crystal  space group  system  theory  remark  m_e* [m_0]
AsRbS2  Cc  -  DFT (r2SCAN)  -  1.51
Cs3KH4  Cmmm  -  HSEsol  -  0.47
MgHgTe2  I-42d  -  hybrid DFT (HSE06)  -  0.12
Ag2F4Zn  I-4  -  DFT (r2SCAN)  -  0.58
Na2Li2SnO4  C2/m  -  DFT (r2SCAN)  -  0.40
GaAl4PSb4  R3m  -  r2SCAN+SOC  -  0.14
AlVO4 (aluminum vanadate)  F-43m  -  r2SCAN-L  -  3.59
CdSeTe3Zn3  Amm2  -  r2SCAN+D4  -  0.12
CdCu2S2Se2Sn  Fmm2  -  rMGGAC  -  0.12
Cd2Mg3S6Zn  P1  -  DFT (r2SCAN)  -  0.24
CaO6Sc2Zr  R3  -  DFT (r2SCAN)  -  3.02
Be2CuGaSe4  I-42m  -  DFT (r2SCAN)  -  0.44
CdS3Zn2  I-4m2  (001) biaxial strain, ε = +0.75%  AM05+U  -  0.17
Al2B4N5Sb  R3  -  DFT-PBEsol  -  1.36
LuTaS4  P2/c  -  DFT-PBEsol  -  1.24
AsBa4Br5  Immm  -  DFT (r2SCAN)  -  0.50
CsI6InSr  P312  -  r2SCAN+D3(BJ)  -  0.76
Sr3In4O9  R3  -  DFT (r2SCAN)  -  0.30
LaMoN3  Cmcm  -  DFT-PBEsol  -  1.11
CaS3 (calcium trisulfide)  Aea2  -  SOGGA  -  0.63
MgS5Zn4  I-4m2  -  DFT (r2SCAN)  -  0.21
NaCa2AsO  P4/mmm  -  DFT (r2SCAN)  -  0.26
Al4AsIn2P5  P3m1  -  DFT (LDA)  -  0.33
AlNaS2  P-4m2  -  DFT (LDA)  -  0.27
AgCl4K3  Cmmm  -  DFT-PBEsol  -  0.42
KPtO6I  P312  -  r2SCAN+D3(BJ)  doubtful  2.61
O4SiSn  P2/c  -  DFT-PBEsol  -  0.28
GaNbO4  P2/c  -  DFT (r2SCAN)  -  1.08
Ca2CdS3  Immm  -  DFT-PBEsol  -  0.44
CsRbPb2Cl6  Pmn21  -  rMS-RPBEl  doubtful: it relaxed to a cell whose proportions differ from the given one's by over 8%  1.00
AlIn3O4  Amm2  -  DFT-PBEsol  -  0.19
Al3GaInP6Sc  P3  -  r2SCAN-L  -  0.58